DFT results

Q: What does ωB97M-V//r2SCAN+rVV10 give for the reaction AsH3(g) + CH3* → AsH2* + CH4(g) (exchange with a surface group; the molecule's H atom bonds to the surface group's C atom, and the rest of the molecule stays on the surface) at a surface Ga atom on otherwise adsorbate-free GaAs(110) surface (a neighbouring As bears H, 1.35 nm² cell) (remark: not checked against measurements)?
A: The pre-reaction adsorption energy, negative when bound is -0.75 eV, the E(separated products) − E(separated reactants) is -0.50 eV, the E$_{rxn}$ with the gaseous product still adsorbed, relative to the separated reactants is -0.75 eV and the E$_{des}$ of the gaseous product is 0.25 eV.

Task: estimate the HSE06-D3(BJ)//r2SCAN+rVV10 result for the reaction Si3H8(g) → SiH(SiH3)2* + H* (dissociative adsorption) at neighbouring atoms of two dimers in one row (bare Ge and bare Ge) on 2×1-reconstructed clean Si(001) (2.36 nm² cell) (remark: not checked against measurements).
Answer: pre-reaction adsorption energy, negative when bound -0.96 eV